Calculated properties

| Formula | Case | Method | Remark | Areal density of O(film)–Ru(electrode) contacts [per nm²] | Length of the shortest contact between oxygen in the film and ruthenium in the electrode [angstrom] | Interatomic distance averaged over O(film)···Ru(electrode) contacts [angstrom] | Areal density of Zr(film)–Ru(electrode) contacts [per nm²] | Length of the shortest contact between zirconium in the film and ruthenium in the electrode [angstrom] | Interatomic distance averaged over Zr(film)···Ru(electrode) contacts [angstrom] |
|---|---|---|---|---|---|---|---|---|---|
| polar Pca2_1 Hf0.5Zr0.5O2(111) slab between the (0001) faces of two ruthenium electrodes shorted together | 6 cation planes thick, ordered alloy, at +2% biaxial strain, hcp Ru strained to fit the film, abrupt single-domain model, polarization counted from cubic fluorite, at the interface that the polarization points away from | r2SCAN+rVV10 | not checked against measurements | 10.6 | 1.97 | 2.15 | 17.0 | 2.93 | 3.41 |